With r²SCAN+D3(BJ), we obtain for a sheet of Hf3VSe6Te2 [Pm] (1 layer) a workfunction of 5.6 eV.

Calculations on the (101) surface of Fe3Co2Pd [P4/mmm] (10.4 Å film) with HSE06 yield a calculated VBM–CBM gap of 0.0 eV.

Calculations on FeRuCrGe [R3m] with r²SCAN (remark: doubtful) yield a calculated electronic gap between occupied and empty levels of 0.000 eV.

With MACE-MPA-0 (machine-learned potential), we obtain for the magnesium zirconate (11-20) surface [R-3] (d_slab = 10.7 Å) an E_surf of 1.3 J m⁻².

Calculations on P(N) (next to 1 C) in manganese dicyanamide [P42/mnm] (sublattice concentration 1/24) with PBE0 (remark: not the ground state) yield a calculated largest spacing between adjacent energy levels near the Fermi level of 4.467 eV, a calculated electronic gap between occupied and empty levels of 4.467 eV, a net spin magnetisation per cell of 20 Bohr magnetons and a highest spin moment of any atom of 4.449 Bohr magnetons.

With HSE06, we obtain for the (11-20) surface of BaNiO3 [P63mc] (11.2 Å film) a calculated lowest direct band-gap energy E_dir of 2.674 eV.

With PBEsol, we obtain for NiRu [P3m1] a cell volume per atom of 12 Å^3/atom.

Calculations on the (100) surface of W4MoSi10 [C2/m] (8.3 Å film) with SCAN+rVV10 (remark: doubtful: it includes the strain energy of another functional's geometry) yield an E_surf of 2.9 J m⁻².

Calculations on V(In)^× (site 5 of 6) in In3PSb2 [P3m1] (36 atoms per supercell, pure elements as reference) with MS0 (remark: doubtful: it includes the strain energy of another functional's geometry) yield a ΔE_f of 2.6 eV.

Calculations on the PtCo2 (110) surface [I4/mmm] (d_slab = 7.4 Å) with BEEF-vdW yield a workfunction of 5.2 eV.

With PBEsol+D3(BJ), we obtain for AlAuMgCa [C2/m] (remark: doubtful: it includes the strain energy of another functional's geometry) a formation energy per atom of -0.5 eV atom⁻¹.

Calculations on ferrous pseudobrookite (iron dititanate) with HISS yield a calculated electronic gap between occupied and empty levels of 3.058 eV and a highest spin moment of any atom of 3.557 Bohr magnetons.

Calculations on a neutral S vacancy (site 2 of 5) in Hf2Zr2TaS10 [P-3m1] (45-atom cell, from the pure elements) with MACE-MPA-0 (machine-learned potential) (remark: doubtful: it includes the strain energy of another functional's geometry) yield a ΔE_f of 2.3 eV.

With r²SCAN-L, we obtain for I(Te) (site 2 of 2) in Nb2Te [C2/m] (sublattice concentration 1/12) an electronic density of states near the Fermi level (within about 0.4 eV) of 0.634 states/eV per atom.

Calculations on W2Nb5 [I4/mmm] with PET-OMat-S (machine-learned potential) yield a G_VRH of 28.75 GPa, a VRH Young's modulus of 82.30 GPa, an elastic stiffness coefficient c11 of 289.3 GPa, an elastic stiffness coefficient c12 of 165.1 GPa, an elastic stiffness coefficient c13 of 153.5 GPa and an elastic stiffness coefficient c33 of 274.9 GPa.

Calculations on Zr4AsSe2S3 [C2/m] with PBEsol yield an electronic density of states near the Fermi level (within about 0.4 eV) of 0.398 states/eV per atom and a mixing energy relative to Zr4AsSe5 and Zr4AsS5 in the C2/m structure of -14.46 meV/atom.

Calculations on a sheet of MoTi2S6 with PBEsol yield a workfunction of 6.1 eV.

Calculations on As(Si) in Sc3Si2 [P4/mbm] (sublattice concentration 1/12) with HSE06 yield an electronic density of states near the Fermi level (within about 0.4 eV) of 0.567 states/eV per atom.

Calculations on the AcKSeTe (11-20) surface [R3m] (d_slab = 7.0 Å) with r²SCAN yield an E_surf of 0.6 J m⁻².

Calculations on Pt(Rh) in RhK2Rb2O4 [C2/m] (sublattice concentration 1/4) with r²SCAN yield a net spin magnetisation per cell of 11 Bohr magnetons and a highest spin moment of any atom of 1.474 Bohr magnetons.

With PBEsol, we obtain for the (110) surface of V5RhPt4 [P4/mmm] (7.6 Å film) an E_surf of 3.0 J m⁻².

With PBEsol, we obtain for MgCa2AsSb [Cmc21] a cell volume per atom of 27 Å^3/atom.

Calculations on Mo substituting for Hf (next to 3 C and 3 N) in Hf2ZrC2N [P3m1] (1 in 8) with PBEsol yield an electronic density of states near the Fermi level (within about 0.4 eV) of 0.258 states/eV per atom.

With HSE06, we obtain for SnCu3 [Pm-3m] an electronic density of states near the Fermi level (within about 0.2 eV) of 0.225 states/eV per atom and a Fermi-surface average of v_F of 13.51 10⁵ m/s.